Simulation summary

amorphous In-Ga-Zn-O (In:Ga:Zn = 1:2:1), O atom (bonded to 1 In, 1 Ga and 1 Zn; to 2 In, 1 Ga and 1 Zn without the defect; 3.75 Å from the defect) at an O vacancy (charge 0; the missing O was bonded to 1 In and 2 Ga; nearest metals In at 1.6 Å, Ga at 1.7 Å, Ga at 2.9 Å, In at 3.1 Å and Zn at 3.4 Å) by r²SCAN (remark: such values missed their lab check; a learned potential made the glass; includes a lasting rearrangement of the glass; the sign means little, as η is near 1) → nuclear quadrupole coupling constant C_Q of ¹⁷O 2.50 MHz, quadrupolar asymmetry parameter η_Q 0.92
InGaZnO4 (amorphous), O atom (bonded to 1 Ga and 2 Zn; 3.56 Å from the defect) at an O vacancy (charge +2; the missing O was bonded to 2 In and 1 Zn; nearest metals In at 2.0 Å, In at 2.1 Å, Zn at 2.8 Å, Zn at 3.5 Å and Ga at 3.6 Å) by HSE06 on r²SCAN geometries (remark: such values missed their lab check; a learned potential made the glass; includes a lasting rearrangement of the glass) → nuclear quadrupole coupling constant C_Q of ¹⁷O -3.80 MHz
amorphous In-Ga-Zn oxide (In:Ga:Zn = 4:1:1), O atom (neighbours Ga at 1.86 Å (which has 4 O), Zn at 2.12 Å (4 O), In at 2.16 Å (5 O), Zn at 2.18 Å (4 O); 2.54 Å from the defect) at an O vacancy (charge +2; the missing O was bonded to 1 In, 1 Ga and 2 Zn; nearest metals In at 2.3 Å, Zn at 2.4 Å, Zn at 2.5 Å, Ga at 3.1 Å and Zn at 3.2 Å) by HSE06 on r²SCAN geometries (remark: such values missed their lab check; a learned potential made the glass; includes a lasting rearrangement of the glass; the sign means little, as η is near 1) → nuclear quadrupole coupling constant C_Q of ¹⁷O 2.91 MHz, quadrupolar asymmetry parameter η_Q 0.90
amorphous In-Ga-Zn-O (In:Ga:Zn = 4:2:3), O atom (bonded to 2 In and 1 Ga; 2.52 Å from the defect) at an O vacancy holding one H (charge +1; as H on metal; the missing O was bonded to 2 In and 1 Ga; nearest metals Ga at 1.6 Å, In at 2.1 Å, In at 2.9 Å, In at 3.1 Å and Ga at 3.2 Å) by HSE06 on r²SCAN geometries (remark: such values missed their lab check; a learned potential made the glass) → nuclear quadrupole coupling constant C_Q of ¹⁷O 4.80 MHz
amorphous In-Ga-Zn-O (In:Ga:Zn = 2:1:2), O atom (bonded to 2 In, 1 Ga and 1 Zn at 1.82 to 2.36 Å), defect-free, quenched sample 2 by r²SCAN with semicore states (remark: such values missed their lab check; a learned potential made the glass) → nuclear quadrupole coupling constant C_Q of ¹⁷O 2.56 MHz
amorphous In-Ga-Zn-O (In:Ga:Zn = 2:2:1), O atom (bonded to 1 In, 1 Ga and 1 Zn at 1.85 to 2.02 Å), defect-free, quenched sample 1 by HSE06 on r²SCAN geometries (remark: such values missed their lab check; a learned potential made the glass) → nuclear quadrupole coupling constant C_Q of ¹⁷O 5.98 MHz
amorphous In-Ga-Zn-O (In:Ga:Zn = 5:1:3), O atom (bonded to 2 In and 2 Zn; to 1 In and 2 Zn without the defect; 2.61 Å from the defect) at an O vacancy holding one H (charge +1; as H on metal; the missing O was bonded to 3 In and 1 Zn; nearest metals Zn at 1.6 Å, In at 2.1 Å, In at 2.6 Å, Zn at 3.0 Å and In at 3.0 Å) by HSE06 on r²SCAN geometries (remark: such values missed their lab check; a learned potential made the glass) → nuclear quadrupole coupling constant C_Q of ¹⁷O -2.30 MHz
amorphous In-Ga-Zn oxide (In:Ga:Zn = 3:1:2), O atom (bonded to 2 In, 1 Ga and 1 Zn at 1.88 to 2.16 Å), defect-free, quenched sample 2 by r²SCAN (remark: such values missed their lab check; a learned potential made the glass) → nuclear quadrupole coupling constant C_Q of ¹⁷O 2.93 MHz, quadrupolar asymmetry parameter η_Q 0.33
a-InGaO (In:Ga = 1:1), O atom (bonded to 1 In and 3 Ga; 2.99 Å from the defect) at interstitial H (charge +1; as a hydroxyl; nearest metals Ga at 2.4 Å, In at 2.6 Å, In at 2.6 Å, In at 2.9 Å and In at 3.2 Å) by r²SCAN (remark: such values missed their lab check; a learned potential made the glass) → nuclear quadrupole coupling constant C_Q of ¹⁷O -2.22 MHz, quadrupolar asymmetry parameter η_Q 0.62
amorphous In-Ga-Zn-O (In:Ga:Zn = 5:1:6), O atom (bonded to 1 In and 3 Zn; 3.62 Å from the defect) at an O vacancy holding two H (charge +2; as one H on metal and a hydroxyl; the missing O was bonded to 3 In; nearest metals In at 2.0 Å, In at 2.3 Å, In at 2.6 Å, In at 2.9 Å and In at 3.3 Å) by LAK on r²SCAN geometries (remark: such values missed their lab check; a learned potential made the glass) → nuclear quadrupole coupling constant C_Q of ¹⁷O 1.47 MHz
a-GaZnO (Ga:Zn = 5:1), O atom (bonded to 2 Ga and 1 Zn; 3.90 Å from the defect) at interstitial H (charge -1; as H on metal; nearest metals Ga at 1.5 Å, Ga at 2.0 Å, Ga at 3.2 Å, Zn at 3.3 Å and Ga at 3.6 Å) by r²SCAN (remark: such values missed their lab check; a learned potential made the glass; usually not the lowest form at this charge; includes a lasting rearrangement of the glass) → nuclear quadrupole coupling constant C_Q of ¹⁷O 4.48 MHz, quadrupolar asymmetry parameter η_Q 0.69
amorphous In-Zn oxide (In:Zn = 2:1), O atom (bonded to 4 In; 3.67 Å from the defect) at interstitial H (charge +1; as a hydroxyl; nearest metals Zn at 2.7 Å, In at 2.7 Å, In at 2.9 Å, Zn at 3.0 Å and In at 3.2 Å) by HSE06 on r²SCAN geometries (remark: such values missed their lab check; a learned potential made the glass) → nuclear quadrupole coupling constant C_Q of ¹⁷O -1.49 MHz
Ga2O3 (amorphous), O atom (bonded to 3 Ga; 2.93 Å from the defect) at interstitial H (charge +1; as a hydroxyl; nearest metals Ga at 2.4 Å, Ga at 2.5 Å, Ga at 2.7 Å, Ga at 3.1 Å and Ga at 3.3 Å) by r²SCAN (remark: such values missed their lab check; a learned potential made the glass; includes a lasting rearrangement of the glass) → nuclear quadrupole coupling constant C_Q of ¹⁷O 5.90 MHz, quadrupolar asymmetry parameter η_Q 0.76
a-InGaO (In:Ga = 1:5), O atom (bonded to 1 In and 2 Ga; 2.95 Å from the defect) at interstitial H (charge -1; as a hydroxyl; nearest metals Ga at 2.5 Å, Ga at 2.5 Å, Ga at 2.7 Å, Ga at 3.0 Å and Ga at 3.1 Å) by r²SCAN (remark: such values missed their lab check; a learned potential made the glass; metals trap two of the electrons, and in HSE06 such forms are almost never as stable as charge +1; includes a lasting rearrangement of the glass) → nuclear quadrupole coupling constant C_Q of ¹⁷O 4.93 MHz, quadrupolar asymmetry parameter η_Q 0.63
amorphous In-Ga-Zn-O (In:Ga:Zn = 1:3:2), O atom (bonded to 1 In, 1 Ga and 2 Zn; 2.84 Å from the defect) at interstitial H (charge -1; as a hydroxyl; nearest metals Ga at 2.4 Å, Zn at 2.6 Å, In at 3.0 Å, Ga at 3.1 Å and Zn at 3.3 Å) by r²SCAN (remark: such values missed their lab check; a learned potential made the glass; metals trap two of the electrons, and in HSE06 such forms are almost never as stable as charge +1; includes a lasting rearrangement of the glass) → nuclear quadrupole coupling constant C_Q of ¹⁷O 1.88 MHz, quadrupolar asymmetry parameter η_Q 0.75
a-GaZnO (Ga:Zn = 1:5), O atom (neighbours Zn at 1.90 Å (which has 3 O), Zn at 1.92 Å (3 O), Zn at 1.97 Å (4 O), Zn at 2.08 Å (4 O); 2.61 Å from the defect) at an O vacancy (charge +2; the missing O was bonded to 1 Ga and 3 Zn; nearest metals Zn at 2.3 Å, Zn at 2.4 Å, Ga at 2.7 Å, Zn at 2.7 Å and Zn at 3.2 Å) by HSE06 on r²SCAN geometries (remark: such values missed their lab check; a learned potential made the glass) → nuclear quadrupole coupling constant C_Q of ¹⁷O 2.26 MHz, quadrupolar asymmetry parameter η_Q 0.81
a-InZnO (In:Zn = 1:1), O atom (bonded to 3 In and 1 Zn at 1.98 to 2.24 Å), defect-free, quenched sample 1 by HSE06 on r²SCAN geometries (remark: such values missed their lab check; a learned potential made the glass; the sign means little, as η is near 1) → nuclear quadrupole coupling constant C_Q of ¹⁷O -2.25 MHz
amorphous In-Ga-Zn oxide (In:Ga:Zn = 10:1:1), O atom (bonded to 4 In; 3.61 Å from the defect) at an O vacancy holding one H (charge -1; as H on metal; the missing O was bonded to 4 In; nearest metals In at 1.7 Å, In at 1.9 Å, In at 2.2 Å, In at 3.1 Å and In at 3.7 Å) by LAK on r²SCAN geometries (remark: such values missed their lab check; a learned potential made the glass; it may ionize in a larger cell; metals trap two of the electrons, and in HSE06 such forms are almost never as stable as charge +1) → nuclear quadrupole coupling constant C_Q of ¹⁷O -0.79 MHz
amorphous In-Ga-Zn oxide (In:Ga:Zn = 1:4:1), O atom (bonded to 2 In and 2 Ga; 2.33 Å from the defect) at an O vacancy (charge +2; the missing O was bonded to 1 In and 2 Ga; nearest metals Ga at 2.4 Å, In at 2.5 Å, Ga at 2.9 Å, Ga at 2.9 Å and Ga at 3.3 Å) by LAK on r²SCAN geometries (remark: such values missed their lab check; a learned potential made the glass) → nuclear quadrupole coupling constant C_Q of ¹⁷O 2.20 MHz
a-GaZnO (Ga:Zn = 2:1), O atom (bonded to 1 Ga and 2 Zn; to 2 Ga and 2 Zn without the defect; 3.99 Å from the defect) at interstitial H (charge -1; as a hydroxyl; nearest metals Ga at 2.5 Å, Ga at 2.5 Å, Zn at 2.9 Å, Ga at 3.0 Å and Ga at 3.2 Å) by r²SCAN (remark: such values missed their lab check; a learned potential made the glass; metals trap two of the electrons, and in HSE06 such forms are almost never as stable as charge +1; includes a lasting rearrangement of the glass) → nuclear quadrupole coupling constant C_Q of ¹⁷O 2.06 MHz, quadrupolar asymmetry parameter η_Q 0.58
amorphous In-Ga-Zn-O (In:Ga:Zn = 3:1:1), O atom (bonded to 2 In and 2 Zn; to 1 In, 1 Ga and 1 Zn without the defect; 2.91 Å from the defect) at interstitial H (charge -1; as a hydroxyl; nearest metals Zn at 2.3 Å, Zn at 2.4 Å, Ga at 2.5 Å, Ga at 2.6 Å and In at 2.6 Å) by LAK on r²SCAN geometries (remark: such values missed their lab check; a learned potential made the glass; it may ionize in a larger cell; metals trap two of the electrons, and in HSE06 such forms are almost never as stable as charge +1) → nuclear quadrupole coupling constant C_Q of ¹⁷O -3.17 MHz
amorphous In-Ga oxide (In:Ga = 3:1), O atom (bonded to 4 In at 2.06 to 2.32 Å), defect-free, quenched sample 2 by HSE06 on r²SCAN geometries (remark: such values missed their lab check; a learned potential made the glass) → nuclear quadrupole coupling constant C_Q of ¹⁷O 1.76 MHz
amorphous In-Ga-Zn-O (In:Ga:Zn = 1:1:4), O atom (bonded to 4 Zn; 2.90 Å from the defect) at an O vacancy holding one H (charge -1; as H on metal; the missing O was bonded to 4 Zn; nearest metals Zn at 1.9 Å, Zn at 2.1 Å, Zn at 2.1 Å, Zn at 2.8 Å and Zn at 3.0 Å) by HSE06 on r²SCAN geometries (remark: such values missed their lab check; a learned potential made the glass; it may ionize in a larger cell; metals trap two of the electrons, and in HSE06 such forms are almost never as stable as charge +1) → nuclear quadrupole coupling constant C_Q of ¹⁷O 0.61 MHz
amorphous In-Ga-Zn-O (In:Ga:Zn = 2:3:1), O atom (bonded to 2 In, 1 Ga and 1 Zn; 3.82 Å from the defect) at an O vacancy holding one H (charge +1; as H on metal; the missing O was bonded to 2 In, 1 Ga and 1 Zn; nearest metals Ga at 1.8 Å, In at 2.1 Å, Zn at 2.5 Å, In at 2.5 Å and In at 3.6 Å) by r²SCAN (remark: such values missed their lab check; a learned potential made the glass) → nuclear quadrupole coupling constant C_Q of ¹⁷O 3.13 MHz, quadrupolar asymmetry parameter η_Q 0.28
amorphous In-Ga-Zn-O (In:Ga:Zn = 2:1:1), O atom (bonded to 2 In and 1 Ga; 2.99 Å from the defect) at an O vacancy (charge +2; the missing O was bonded to 1 In, 1 Ga and 2 Zn; nearest metals Zn at 1.9 Å, In at 2.4 Å, Zn at 2.8 Å, Ga at 2.8 Å and Ga at 3.6 Å) by HSE06 on r²SCAN geometries (remark: such values missed their lab check; a learned potential made the glass; includes a lasting rearrangement of the glass) → nuclear quadrupole coupling constant C_Q of ¹⁷O 4.62 MHz
amorphous In-Ga-Zn-O (In:Ga:Zn = 2:1:3), O atom (bonded to 1 In, 1 Ga and 1 Zn; to 2 In, 1 Ga and 1 Zn without the defect; 2.63 Å from the defect) at an O vacancy holding one H (charge -1; as H on metal; the missing O was bonded to 2 In, 1 Ga and 1 Zn; nearest metals In at 2.1 Å, Zn at 2.1 Å, Ga at 2.1 Å, In at 2.2 Å and Zn at 3.3 Å) by r²SCAN (remark: such values missed their lab check; a learned potential made the glass; metals trap two of the electrons, and in HSE06 such forms are almost never as stable as charge +1; includes a lasting rearrangement of the glass; the sign means little, as η is near 1) → nuclear quadrupole coupling constant C_Q of ¹⁷O 2.87 MHz, quadrupolar asymmetry parameter η_Q 0.95